DFT results

r²SCAN + T-matrix and Boltzmann transport gives Fe on C's site in 4H-SiC [P63mc] (4H polytype, quasi-cubic (k) C site, neutral, Fe relaxed off the site, like an interstitial beside a vacancy, 1e20 defects/cm³, 300 K, relaxation-time approximation) (remark: this method missed its lab check) a cut-off frequency below which phonon modes account for 50% of the lattice heat conduction of 2.4 THz and a MFP at the 50% point of the phonon thermal conductivity accumulation function of 2000 nm.
PBEsol (partly with r²SCAN force constants) + T-matrix and Boltzmann transport gives Y_C in C [Fd-3m, #227] (1 × 10²⁰ cm⁻³ neutral defects, each with 1 unpaired spin, at 300 K within the RTA) (remark: the same calculation in r2SCAN missed its lab check; leaves out scattering by the defect's spin or reorientation; from a small supercell, whose images affect the defect strongly; rough, as an atom is too loosely held to be harmonic; rough, as its distortion may be an artifact of one k-point) a cut-off frequency below which phonon modes account for 50% of the lattice heat conduction of 13 THz and a MFP at the 50% point of the phonon thermal conductivity accumulation function of 94 nm.
PBEsol (partly with r²SCAN force constants) + T-matrix and Boltzmann transport gives interstitial N in diamond cubic Si [Fd-3m] (charge +1, no free-carrier scattering, 1e20 defects/cm³, 300 K, relaxation-time approximation) (remark: the same calculation in r2SCAN missed its lab check on dopants that give free carriers; from a small supercell, whose images affect the defect strongly; rough, as an atom is too loosely held to be harmonic) a cut-off frequency below which phonon modes account for 50% of the lattice heat conduction of 1.5 THz and a MFP at the 50% point of the phonon thermal conductivity accumulation function of 380 nm.
PBEsol (partly with r²SCAN force constants) + T-matrix and Boltzmann transport predicts that F on N's site in BN [F-43m] (charge +2, no free-carrier scattering, 1e20 defects/cm³, 300 K, relaxation-time approximation) (remark: the same calculation in r2SCAN missed its lab check on dopants that give free carriers; the defect's scattering is probably a little low) has a cut-off frequency below which phonon modes account for 50% of the lattice heat conduction of 9.3 THz and a MFP at the 50% point of the phonon thermal conductivity accumulation function of 190 nm.
r²SCAN + T-matrix and Boltzmann transport predicts that Li_i in β-Ga2O3 [C2/m, #12] (defects of charge +1 at 1×10²⁰ cm⁻³, 300 K, single-mode relaxation time approximation, no scattering by free electrons or holes) (remark: this method missed its lab check on dopants that give free carriers; the defect's scattering is probably a little low) has a cut-off frequency below which phonon modes account for 50% of the lattice heat conduction of 2.1 THz and a MFP at the 50% point of the phonon thermal conductivity accumulation function of 83 nm.
PBEsol (partly with r²SCAN force constants) + T-matrix and Boltzmann transport predicts that Zn_i in MgO [Fm-3m, #225] (defects of charge +2 at 1×10²⁰ cm⁻³, 300 K, single-mode relaxation time approximation, no scattering by free electrons or holes) (remark: the same calculation in r2SCAN missed its lab check on dopants that give free carriers; the defect's scattering is probably a little low) has a cut-off frequency below which phonon modes account for 50% of the lattice heat conduction of 6.3 THz and a MFP at the 50% point of the phonon thermal conductivity accumulation function of 20 nm.
PBEsol (partly with r²SCAN force constants) + T-matrix and Boltzmann transport predicts that Mn on Ga's site in wurtzite GaN [P63mc] (neutral, 4 unpaired electrons, 1e20 defects/cm³, 300 K, relaxation-time approximation) (remark: the same calculation in r2SCAN missed its lab check; leaves out scattering by the defect's spin or reorientation; from a small supercell, whose images affect the defect strongly; sensitive to a small gap between the defect's levels) has a cut-off frequency below which phonon modes account for 50% of the lattice heat conduction of 2.5 THz and a MFP at the 50% point of the phonon thermal conductivity accumulation function of 360 nm.
r²SCAN + T-matrix and Boltzmann transport gives Mg_In in zinc-blende InP (defects of charge -1 at 1×10²⁰ cm⁻³, 300 K, single-mode relaxation time approximation, no scattering by free electrons or holes) (remark: this method missed its lab check on dopants that give free carriers; the defect's scattering is probably a little low; the change in the bonds probably reaches beyond the atoms calculated) a cut-off frequency below which phonon modes account for 50% of the lattice heat conduction of 1.3 THz and a MFP at the 50% point of the phonon thermal conductivity accumulation function of 500 nm.
PBEsol (partly with r²SCAN force constants) + T-matrix and Boltzmann transport gives Sb_Zn in ZnInGaO4 [R3m, #160] (ordered host, 1×10²⁰ defects per cm³ in charge state +3, at 300 K, within the RTA, excluding free-carrier scattering) (remark: the same calculation in r2SCAN missed its lab check on dopants that give free carriers; the defect's scattering is probably a little low; the real, disordered material conducts heat much less well) a cut-off frequency below which phonon modes account for 50% of the lattice heat conduction of 1.3 THz and a MFP at the 50% point of the phonon thermal conductivity accumulation function of 260 nm.
r²SCAN + T-matrix and Boltzmann transport gives Ru_Al in wurtzite AlN [P63mc, #186] (defects of charge +1 at 1×10²⁰ cm⁻³, 300 K, single-mode relaxation time approximation, no scattering by free electrons or holes) (remark: this method missed its lab check on dopants that give free carriers; the defect's scattering is probably a little low) a cut-off frequency below which phonon modes account for 50% of the lattice heat conduction of 6.1 THz and a MFP at the 50% point of the phonon thermal conductivity accumulation function of 71 nm.